Simulation summary

formula; space group; case; theory; remark; result
Ga2O3; R3m; neutral O vacancy (V_{O}) (site 3 of 3), 35-atom cell, Ga-rich; MACE-MPA-0 (machine-learned potential); -; energy of formation 0.7 eV
tysonite LaF3; P-3c1; substitutional Br on the F site (Br_{F}) (next to 8 F and 4 La), 1 in 18; DFT-HSE06; -; "lattice parameter a 7.392 Å; cell parameter along the c axis 7.734 Å; average nearest-neighbor distance at the 12-coordinate dopant site 2.986 Å; relative change in volume per atom 7.261 %"
AgAlO2; I-42d; -; DFT-HSE06; -; calculated direct band gap 2.640 eV
Cs2AgBiI4Br2; I4/mmm; -; PET-MAD-S 1.6 (machine-learned potential); -; max. Γ phonon freq. (computed cell) 147.0 cm-1
PtPd5GeSi2; Amm2; -; DFT-HSE06; -; calculated band-gap energy 0.0 eV
Au5Ag6Ga; Immm; (001) face, 6.0 Å film; DFT (LDA); -; electron work function 5.0 eV
Cd2Zn3S2Se3; R3m; (11-20) face, 4.0 Å film; r2SCAN+D4; -; γ_surf 0.4 J/m²
L12-ordered CoPt3; -; (111) face, 11.1 Å film; PBEsol+DMFT; -; "long-time d-shell moment in the paramagnet (maximum over sites) 1.858 Bohr magnetons; largest instantaneous d-shell moment m_inst 2.020 Bohr magnetons"
La3Al2Ge4; C2/m; -; DFT-r2SCAN; -; volume 23 A^3/atom
HfZrCTe; P6_3mc; substitutional I on the Te site (I_{Te}), 1 in 8; DFT-HSE06; doubtful; ΔE_sub 1.2 eV
In; I4/mmm; Bi substituting for In, 1 in 32; DFT-PBEsol; -; ΔE_sub 0.1 eV
KInSbH; R3m; (11-20) surface, 9.1 Å film; MS-PBEl; -; ionization energy 4.0 eV